Relaxed structures from a DFT study of O on P's site at the perfect screw dislocation in InP (F-43m)

They can include metastable forms and reference structures, such as a clean host or a free molecule. Learned potentials proposed many of the starting structures, and made any amorphous part.

The defect in the dipole's cell (In288OP287, charge +1), relaxed in r2SCAN:
576
Lattice="22.1075 -20.4519 2.0873 21.4886 20.4519 -2.0897 0 0 16.707" pbc="T T T"
In 31.324 10.665 -1.028
P 14.402 9.719 -0.793
P 28.897 9.875 -0.802
In 14.395 7.162 -0.702
P 26.502 6.435 -0.615
P 21.653 9.807 -0.571
In 16.808 10.59 -0.635
In 24.061 10.681 -0.618
P 16.805 13.148 -0.601
In 26.462 14.112 -0.642
P 19.258 6.378 -0.543
In 21.663 7.251 -0.526
P 24.052 13.238 -0.543
In 19.21 14.023 -0.51
In 19.295 3.826 -0.383
P 19.185 16.577 -0.345
In 21.584 17.462 -0.326
In 42.367 0.417 0.025
P 21.49 20.008 -0.026
In 6.019 0.499 0.105
P 26.732 -3.816 0.417
In 14.703 -3.068 0.41
P 5.913 3.037 0.415
In 37.322 3.755 0.419
In 29.139 -2.977 0.522
In 31.313 0.06 0.506
P 34.865 2.828 0.589
P 12.351 -4.037 0.736
In 8.325 3.846 0.679
In 12.289 -6.553 0.815
P 8.328 6.413 0.784
P 31.631 -7.222 0.865
In 32.554 7.261 0.911
In 30.239 3.903 1.038
P 10.75 9.773 1.022
P 32.551 9.811 1.026
In 10.747 7.206 1.133
P 9.84 -7.233 1.18
In 34.027 -6.376 1.24
P 30.141 6.442 1.178
P 33.987 -3.773 1.342
In 13.174 10.582 1.253
In 27.692 10.711 1.322
P 13.238 2.892 1.38
P 15.621 6.338 1.422
P 27.698 13.27 1.412
P 11.153 -0.608 1.519
In 18.03 7.203 1.53
In 25.285 7.286 1.476
P 18.022 9.761 1.468
P 25.283 9.842 1.458
In 20.43 10.633 1.52
In 15.581 14.001 1.471
P 4.943 -3.782 1.642
In 36.429 -3.027 1.639
In 7.341 -2.871 1.562
P 27.83 3.005 1.563
In 15.636 3.779 1.585
P 22.882 6.408 1.568
P 20.418 13.19 1.577
In 22.824 14.064 1.566
P 20.51 2.969 1.738
In 22.908 3.854 1.73
P 22.788 16.617 1.745
P 36.239 -0.476 1.982
In 13.463 0.385 2.003
In 27.699 0.454 1.968
P 18.209 -0.464 2.111
P 25.337 -0.421 2.066
In 20.599 0.424 2.06
In 38.685 0.39 2.087
In 2.381 0.455 2.081
P 7.235 -0.352 2.171
P 20.787 -17.488 2.404
In 23.194 -16.602 2.412
P 23.099 -3.84 2.394
In 18.286 -3.013 2.385
P 15.887 -3.89 2.524
In 25.497 -2.958 2.458
P 38.585 2.931 2.473
In 4.71 3.874 2.521
P 23.172 -14.047 2.562
In 18.313 -13.266 2.6
In 25.582 -13.181 2.644
In 20.727 -9.829 2.612
P 20.723 -7.27 2.559
In 23.129 -6.396 2.57
P 15.892 -14.138 2.704
P 18.317 -10.705 2.664
P 25.583 -10.619 2.672
P 28.001 -7.187 2.728
In 15.896 -6.444 2.663
P 30.458 -3.77 2.723
In 11.039 -3.013 2.695
In 27.993 -9.75 2.817
P 9.554 3.126 2.84
In 33.797 3.771 2.843
In 13.49 -9.849 2.88
P 13.491 -7.297 2.918
In 30.424 -6.351 2.916
P 33.775 6.341 2.939
In 9.484 0.59 3.088
P 31.343 3.111 3.236
In 31.329 10.677 3.153
P 35.284 -7.31 3.304
In 8.628 -6.322 3.315
P 11.986 6.345 3.273
In 28.924 7.249 3.333
In 31.235 0.59 3.393
In 11.992 3.773 3.394
P 14.384 9.76 3.388
P 28.92 9.816 3.364
P 8.664 -3.75 3.514
In 32.835 -3.051 3.544
P 26.511 6.425 3.548
In 14.397 7.195 3.478
In 16.799 10.605 3.541
In 26.459 14.1 3.531
P 19.25 6.358 3.635
P 21.649 9.795 3.605
In 24.057 10.668 3.56
P 16.788 13.167 3.574
P 24.051 13.225 3.632
P 37.675 -3.892 3.699
P 16.865 2.921 3.722
In 26.574 3.874 3.659
In 21.656 7.238 3.65
In 19.197 14.035 3.669
In 40.077 -3.014 3.837
In 3.702 -2.949 3.777
P 24.161 3.006 3.813
In 19.274 3.801 3.8
P 19.161 16.593 3.836
In 21.565 17.474 3.858
P 39.988 -0.462 4.11
P 28.98 -0.392 4.07
In 16.901 0.384 4.136
In 24.186 0.462 4.143
P 14.462 -0.485 4.248
P 3.53 -0.415 4.162
P 21.813 -0.442 4.161
In 35.268 0.395 4.238
In 42.384 0.422 4.16
In 5.903 0.456 4.247
P 21.451 20.021 4.164
P 24.414 -17.452 4.48
In 19.528 -16.651 4.501
P 19.499 -3.872 4.482
In 21.895 -2.989 4.463
In 19.519 -6.426 4.644
P 26.734 -3.797 4.592
In 14.636 -3.03 4.585
P 5.936 3.018 4.595
In 37.422 3.786 4.647
P 19.535 -14.094 4.672
P 26.796 -14.023 4.738
In 21.948 -13.218 4.655
P 21.946 -10.658 4.703
In 24.358 -9.788 4.746
P 17.115 -7.301 4.736
P 24.353 -7.227 4.677
In 29.136 -2.921 4.688
In 14.703 -13.275 4.834
In 17.118 -9.855 4.768
In 26.762 -6.359 4.782
P 32.979 -0.644 4.768
In 29.206 -13.177 4.926
P 14.711 -10.724 4.924
P 29.205 -10.62 4.922
P 12.195 -3.774 4.885
P 35.021 2.896 4.86
In 8.322 3.961 4.901
P 31.635 -7.259 5.047
In 12.231 -6.366 4.985
P 8.313 6.494 4.975
In 32.558 7.222 5.079
In 31.628 -9.821 5.158
P 10.752 9.785 5.203
P 32.55 9.784 5.192
In 10.753 7.221 5.309
P 9.832 -7.211 5.362
In 34.083 -6.579 5.411
P 30.142 6.411 5.406
P 34.146 -4.058 5.502
In 30.127 3.856 5.486
In 13.173 10.586 5.472
In 27.693 10.682 5.477
P 13.223 2.83 5.593
P 15.615 6.315 5.594
P 18.02 9.755 5.637
P 25.283 9.822 5.63
P 27.683 13.24 5.583
In 7.364 -2.919 5.713
P 22.884 6.403 5.741
In 18.025 7.193 5.705
In 25.291 7.264 5.652
In 20.43 10.63 5.693
P 20.422 13.19 5.745
In 15.58 13.989 5.67
In 22.83 14.068 5.737
P 4.952 -3.799 5.812
In 36.498 -3.077 5.818
P 27.732 3.028 5.789
In 15.626 3.75 5.774
P 20.525 2.968 5.907
In 22.929 3.85 5.891
P 22.802 16.625 5.909
In 9.461 0.551 6.04
In 27.797 0.494 6.143
P 18.201 -0.477 6.208
P 36.566 -0.534 6.191
P 25.409 -0.405 6.245
In 20.582 0.42 6.198
P 7.119 -0.413 6.298
In 38.9 0.404 6.274
In 2.361 0.456 6.294
In 13.361 0.347 6.436
In 18.269 -3.021 6.543
P 20.774 -17.485 6.561
In 23.183 -16.608 6.576
P 23.113 -3.831 6.58
In 25.512 -2.944 6.641
P 23.172 -14.052 6.734
P 20.731 -7.26 6.743
P 15.874 -3.905 6.656
P 38.675 2.93 6.677
In 4.7 3.874 6.67
In 18.331 -13.244 6.783
In 25.581 -13.182 6.82
P 25.576 -10.625 6.846
In 20.737 -9.817 6.794
In 15.891 -6.459 6.822
In 23.138 -6.387 6.751
P 15.921 -14.11 6.899
P 18.328 -10.687 6.85
P 27.984 -7.214 6.897
P 30.412 -3.814 6.865
In 13.482 -9.857 7.017
In 27.99 -9.775 6.988
P 13.477 -7.301 7.014
P 32.955 -0.632 7.015
P 9.543 2.986 6.969
In 33.738 3.792 7.048
In 30.4 -6.376 7.078
In 11.043 -3.125 7.127
P 33.77 6.356 7.13
In 31.325 10.649 7.324
P 11.971 6.338 7.445
In 8.605 -6.348 7.505
In 32.839 -3.154 7.47
In 11.943 3.772 7.545
In 28.906 7.285 7.511
P 28.906 9.836 7.543
P 35.276 -7.308 7.566
P 11.155 -0.61 7.609
P 31.335 3 7.586
P 14.4 9.718 7.564
P 8.614 -3.791 7.727
P 26.505 6.425 7.738
In 14.395 7.162 7.653
In 16.807 10.588 7.719
In 24.067 10.671 7.732
In 26.465 14.103 7.703
P 19.265 6.375 7.811
In 21.672 7.244 7.828
P 21.657 9.801 7.781
P 16.804 13.146 7.753
P 24.054 13.23 7.808
In 19.208 14.022 7.844
P 37.665 -3.907 7.928
In 3.717 -2.935 7.944
P 16.91 2.938 7.905
In 26.532 3.873 7.902
In 40.062 -3.021 8.038
P 24.132 3 8.007
In 19.313 3.823 7.977
P 19.184 16.577 8.009
In 21.583 17.462 8.028
In 35.162 0.344 8.162
P 3.615 -0.396 8.337
P 21.772 -0.436 8.328
P 28.924 -0.425 8.281
In 17.11 0.409 8.311
In 24.162 0.452 8.29
P 21.49 20.008 8.33
P 14.778 -0.528 8.401
P 39.981 -0.477 8.381
In 42.366 0.42 8.383
In 6.017 0.5 8.458
In 31.25 0.573 8.539
In 21.877 -2.982 8.633
P 24.399 -17.447 8.655
In 19.585 -16.631 8.694
P 19.477 -3.863 8.654
In 21.964 -13.209 8.831
In 19.507 -6.419 8.82
P 26.748 -3.807 8.769
In 14.703 -3.069 8.764
P 5.91 3.038 8.767
In 37.407 3.755 8.807
P 19.556 -14.08 8.85
P 26.797 -14.021 8.915
P 21.956 -10.653 8.88
In 17.106 -9.845 8.947
In 24.365 -9.786 8.925
P 17.098 -7.287 8.915
P 24.358 -7.228 8.856
In 29.157 -2.934 8.87
In 14.699 -13.251 9.015
In 26.767 -6.364 8.957
P 35.005 2.831 8.995
In 8.322 3.846 9.031
In 29.202 -13.153 9.136
P 14.689 -10.689 9.101
P 29.209 -10.598 9.111
P 12.351 -4.041 9.089
P 8.327 6.413 9.138
P 31.63 -7.228 9.221
In 12.287 -6.558 9.169
In 31.637 -9.798 9.339
In 32.562 7.243 9.268
P 10.749 9.773 9.377
P 32.555 9.802 9.378
P 9.84 -7.245 9.532
In 10.746 7.206 9.487
In 34.027 -6.388 9.598
P 30.127 6.495 9.592
In 13.172 10.583 9.61
P 33.991 -3.793 9.705
P 13.24 2.893 9.733
In 30.14 3.966 9.708
In 27.698 10.703 9.661
P 15.623 6.338 9.776
In 25.295 7.276 9.837
P 18.024 9.76 9.821
P 25.289 9.835 9.811
P 27.7 13.265 9.758
In 15.582 13.996 9.827
In 7.34 -2.873 9.913
P 11.154 -0.608 9.872
In 15.64 3.779 9.937
P 22.891 6.404 9.926
In 18.033 7.202 9.882
In 20.432 10.631 9.87
P 20.42 13.188 9.929
In 22.827 14.062 9.916
P 4.944 -3.788 9.991
In 36.427 -3.035 10
P 27.766 3.01 9.985
P 20.536 2.972 10.102
In 22.945 3.849 10.101
P 22.79 16.615 10.096
In 27.701 0.447 10.326
P 36.237 -0.488 10.352
P 25.334 -0.421 10.419
In 13.464 0.385 10.357
In 20.607 0.426 10.421
In 2.38 0.457 10.436
P 18.214 -0.461 10.468
P 7.235 -0.352 10.523
In 38.678 0.388 10.452
P 23.1 -3.838 10.746
In 18.288 -3.01 10.74
P 20.789 -17.485 10.764
In 23.194 -16.6 10.768
In 25.498 -2.957 10.803
P 23.173 -14.046 10.917
P 20.726 -7.266 10.912
In 23.131 -6.393 10.922
P 15.889 -3.887 10.878
P 38.616 2.925 10.876
In 4.711 3.876 10.875
In 18.328 -13.257 10.956
In 25.583 -13.179 10.998
P 18.325 -10.698 11.018
P 25.584 -10.618 11.026
In 20.734 -9.824 10.966
In 15.897 -6.441 11.017
In 11.04 -3.012 11.048
P 15.916 -14.133 11.061
P 27.999 -7.186 11.08
P 30.453 -3.769 11.067
In 13.49 -9.846 11.234
In 27.992 -9.747 11.17
P 9.554 3.125 11.192
In 33.795 3.778 11.196
P 13.492 -7.294 11.272
In 30.42 -6.346 11.265
P 33.785 6.35 11.301
In 9.484 0.589 11.44
In 31.27 0.611 11.493
In 31.332 10.692 11.496
P 11.986 6.346 11.626
P 35.283 -7.309 11.667
In 8.628 -6.322 11.662
In 11.992 3.774 11.745
In 28.908 7.311 11.712
P 14.385 9.76 11.743
P 28.914 9.865 11.733
P 31.368 3.139 11.815
In 14.397 7.195 11.831
P 8.665 -3.75 11.864
In 32.82 -3.037 11.882
P 26.515 6.437 11.924
In 16.801 10.604 11.894
In 24.06 10.669 11.91
P 16.791 13.164 11.929
In 26.461 14.101 11.877
P 19.252 6.359 11.987
In 21.657 7.239 12.002
P 21.652 9.796 11.957
P 24.054 13.225 11.983
In 19.2 14.032 12.022
P 37.677 -3.898 12.057
In 3.703 -2.95 12.126
P 16.868 2.923 12.074
In 26.613 3.885 12.093
In 40.077 -3.018 12.193
P 24.195 3.014 12.209
In 19.277 3.802 12.151
P 19.165 16.588 12.19
In 21.568 17.471 12.21
P 29.037 -0.37 12.394
P 39.987 -0.468 12.469
P 3.531 -0.416 12.514
P 21.83 -0.434 12.521
In 16.903 0.386 12.491
In 42.382 0.42 12.518
In 24.208 0.466 12.507
P 21.456 20.017 12.517
P 14.465 -0.481 12.602
In 35.22 0.398 12.59
In 5.904 0.457 12.599
P 24.415 -17.45 12.836
P 19.505 -3.868 12.836
In 21.902 -2.983 12.816
In 19.547 -16.652 12.877
P 26.738 -3.789 12.94
In 14.639 -3.026 12.94
P 5.939 3.02 12.948
P 19.543 -14.093 13.03
In 21.953 -13.214 13.012
P 24.356 -7.222 13.03
In 19.523 -6.422 12.998
In 29.134 -2.89 13.019
In 37.373 3.773 13.021
P 26.797 -14.021 13.092
P 21.95 -10.655 13.058
In 17.123 -9.851 13.12
In 24.361 -9.783 13.101
P 17.12 -7.296 13.089
In 26.765 -6.351 13.134
P 32.911 -0.621 13.052
In 14.712 -13.271 13.182
P 12.197 -3.767 13.238
In 29.207 -13.174 13.28
P 14.717 -10.719 13.276
P 29.206 -10.617 13.275
In 12.234 -6.358 13.337
P 34.951 2.895 13.257
In 8.324 3.962 13.253
P 8.315 6.495 13.328
P 31.634 -7.254 13.397
In 32.553 7.271 13.417
In 31.628 -9.815 13.511
P 32.554 9.821 13.542
P 10.752 9.788 13.556
P 9.835 -7.198 13.713
In 10.755 7.224 13.662
In 34.078 -6.563 13.767
P 34.136 -4.035 13.85
P 30.142 6.486 13.782
In 13.173 10.591 13.824
In 27.681 10.714 13.838
P 13.22 2.83 13.944
P 15.614 6.316 13.945
P 27.679 13.265 13.942
In 30.252 3.951 14.031
In 25.282 7.28 14.012
P 18.021 9.756 13.99
P 25.278 9.836 13.988
In 20.43 10.632 14.044
In 15.581 13.991 14.022
In 7.366 -2.917 14.064
In 15.622 3.75 14.123
P 22.879 6.409 14.098
In 18.023 7.195 14.056
P 20.424 13.191 14.099
In 22.833 14.069 14.089
P 4.953 -3.798 14.162
In 36.496 -3.075 14.168
P 27.854 3.058 14.227
In 22.916 3.857 14.249
P 20.517 2.97 14.262
P 22.805 16.624 14.263
In 9.461 0.553 14.393
P 36.55 -0.531 14.529
In 27.859 0.509 14.456
P 18.205 -0.474 14.562
P 25.457 -0.381 14.606
In 20.587 0.423 14.553
In 38.887 0.401 14.625
In 2.364 0.454 14.647
P 7.12 -0.412 14.651
In 13.36 0.349 14.789
P 20.785 -17.489 14.933
In 23.191 -16.607 14.937
P 23.123 -3.821 14.934
In 18.274 -3.018 14.897
P 15.878 -3.9 15.01
In 25.522 -2.928 14.986
P 38.651 2.925 15.038
In 4.706 3.874 15.025
P 23.175 -14.052 15.091
In 18.327 -13.249 15.136
In 20.737 -9.817 15.147
P 20.734 -7.257 15.096
In 23.142 -6.381 15.103
In 25.584 -13.179 15.175
P 18.327 -10.69 15.203
P 25.579 -10.622 15.201
P 27.989 -7.208 15.249
In 15.896 -6.453 15.175
P 30.411 -3.799 15.211
P 15.914 -14.119 15.251
In 27.993 -9.77 15.341
P 32.933 -0.553 15.319
P 9.543 2.987 15.322
In 13.491 -9.843 15.366
P 13.482 -7.29 15.367
In 30.405 -6.365 15.428
In 33.502 3.829 15.424
In 11.044 -3.121 15.481
P 33.732 6.376 15.476
In 32.836 -3.115 15.809
O 31.353 3.523 15.843
P 11.972 6.339 15.798
P 35.275 -7.301 15.917
In 8.607 -6.34 15.857
In 11.943 3.773 15.897
In 28.891 7.337 15.866
P 11.154 -0.606 15.964
P 8.615 -3.784 16.081
P 37.665 -3.904 16.277
In 3.72 -2.936 16.296
P 16.898 2.937 16.255
In 26.516 3.879 16.257
In 40.065 -3.024 16.389
P 24.122 3.005 16.359
In 35.155 0.348 16.497
P 28.918 -0.441 16.639
In 24.174 0.457 16.64
P 39.981 -0.479 16.726
P 3.618 -0.398 16.69
P 21.783 -0.433 16.68
In 17.107 0.409 16.662
P 14.775 -0.528 16.754
P 24.407 -17.449 17.013
P 19.48 -3.864 17.008
In 21.88 -2.981 16.987
In 19.568 -16.634 17.051
P 19.55 -14.084 17.205
In 21.96 -13.213 17.185
P 21.953 -10.656 17.234
P 24.355 -7.231 17.209
In 19.507 -6.422 17.173
P 26.8 -14.02 17.269
In 17.1 -9.853 17.299
In 24.362 -9.789 17.279
P 17.097 -7.292 17.268
In 26.765 -6.375 17.311
In 14.685 -13.265 17.357
In 29.204 -13.151 17.49
P 14.679 -10.699 17.452
P 29.212 -10.595 17.464
In 31.639 -9.794 17.692
